DFT results

β-Si₃N₄(0001) surface with 6.0 NH₂/nm² and 6.0 NH/nm², reaction N-H* + HfBr4 → N-HfBr3* + HBr (first ligand exchange), in-plane supercell area 1.50 nm²
functional: HSE06-D3(BJ)//r2SCAN+rVV10
remark: r2SCAN+rVV10 missed its lab check on barriers; a lower path may exist; the path ends above the lowest product, and the step's own rise may be far lower
effective energy barrier including the desorption step (largest climb from any state to any later state): 1.21 eV

non-crystalline In–Ga–Zn oxide with [In]:[Ga]:[Zn] = 2:3:1, O atom (bonded to 2 In and 2 Ga; to 1 In and 2 Ga without the defect; 3.02 Å from the defect) at an O vacancy (charge +2; the missing O was bonded to 1 In and 2 Ga; nearest metals Ga at 1.9 Å, Ga at 2.3 Å, In at 2.5 Å, In at 3.0 Å and Ga at 3.2 Å)
functional: r2SCAN
remark: such values missed their lab check; a learned potential made the glass
¹⁷O quadrupolar coupling constant C_Q: -2.47 MHz
η (EFG): 0.13

Mg at the fcc Cu Σ13 (431)[-111] symmetric tilt boundary, most open Cu substitutional site, solute coverage 1/0.98 nm⁻²
functional: r2SCAN
remark: this method missed its lab check
segregation energy ΔE_seg from a bulk Cu substitutional site (negative if bound): -0.76 eV

interstitial O at the coincidence interface of IrAl(110) with Ta-terminated WC-type TaN(0001), one solute atom per 1.14 nm², matched at 9:16 surface cells, rotated by 5.9°, TaN strained by -0.4% and -4.2%
functional: r2SCAN
remark: not checked against measurements; an idealized interface, with no sites tried inside the TaN; the host has moments that may be an artifact; the conductor would break within itself first
interstitial-solute segregation energy to the TaN fracture surface from bulk IrAl (negative for favorable segregation): -6.46 eV

homogeneous gas reaction in which MoH₂Cl₂ and AlH₃ swap ligands to yield MoH₃Cl and AlH₂Cl
functional: ωB97X-D3(BJ)
change in entropy from reactants to products at 298 K and 1 bar: 5.6 J/(mol K)
reaction zero-point energy change ΔE_ZPE: 2.7 kJ/mol

non-crystalline In–Ga–Zn oxide with [In]:[Ga]:[Zn] = 1:4:1, In atom (bonded to 5 O at 2.05 to 2.19 Å), undefected host, quenched structure no. 7
functional: r2SCAN
remark: such values missed their lab check, which had only other elements; a learned potential made the glass
¹¹⁵In NMR quadrupolar coupling parameter C_Q: -137 MHz
η (EFG): 0.69

reaction MoCp2Cl2* → MoCp2Cl* + Cl* on Mo(110) precovered with 3.4 C2H5 per nm², slab cell with a surface area of 1.75 nm²
functional: harmonic transition-state theory on optB88-vdW//rev-vdW-DF2
remark: the same calculation in rev-vdW-DF2 missed its lab check on clean surfaces' barriers; any barrier to entering the layer is left out; may be too fast, as any rise to the separated fragments isn't counted
log10 of the reactive sticking probability at 300 °C, assuming no blocking by the layer: 0.0

SiH3(NMe2) adsorbed on bare anatase TiO2(001), molecularly adsorbed at 0.78 per nm²
functional: HSE06-D3//r2SCAN+rVV10
remark: not checked against measurements; the real surface's reconstruction is left out; the surface is metastable, as it has a lower form
adsorbate binding energy Eb (more negative = stronger binding): -2.48 eV

five-coordinate site of GaF₃(01-12), reaction Ga* + 3 F* + CH3CN(g) → Ga vacancy + GaF3(CH3CN)(g) at a top Ga atom (originally bonded to 5 F), 2.01 nm² slab cell
functional: r2SCAN+rVV10
remark: not checked against measurements
ΔE_rxn per atom removed (overall reaction): 3.49 eV

α-cristobalite SiO2(101) with 4.9 single silanols per nm², band of the antisymmetric N-C stretch of CH3 bonded to N (mixed with the rock of CH3 bonded to N; the 3rd highest in wavenumber of 3 such; one mode per cell) at the reacting site after the step Hf-O-H* + SiH(NMe2)3 → Hf-O-SiH(NMe2)2* + HNMe2 (earlier: HfCl4 binds at O-H and loses Cl as HCl, then H2O replaces the grafted group's Cl with OH, releasing HCl (three times)), 1.6 nm² cell
functional: PBEsol
remark: the product may have lower forms
d_avg of the bonds involved in the stretching mode: 1.469 Å

non-crystalline In–Ga–Zn oxide with [In]:[Ga]:[Zn] = 5:1:6, O atom (bonded to 1 In and 3 Zn; 3.43 Å from the defect) at an O vacancy (charge +2; the missing O was bonded to 4 Zn; nearest metals Zn at 2.0 Å, Zn at 2.1 Å, Zn at 2.1 Å, Zn at 2.3 Å and Ga at 3.3 Å)
functional: r2SCAN
remark: such values missed their lab check; a learned potential made the glass; the sign means little, as η is near 1
¹⁷O quadrupolar coupling constant C_Q: 1.55 MHz
η (EFG): 0.91

bare Si0.5Ge0.5(100), with buckled dimers (p(2×2)), etch step (*Ge)2(*SiF)GeF → (*Ge)2GeF2 + *Si (F moving from its neighbour; once the site has reacted with 1 F2), 1.22 nm² cell
functional: HSE06-D3(BJ)//r2SCAN+rVV10
remark: not checked against measurements; one random arrangement of the alloy
reaction energy: 2.44 eV
reaction energy (to the product, at the best site found): 2.32 eV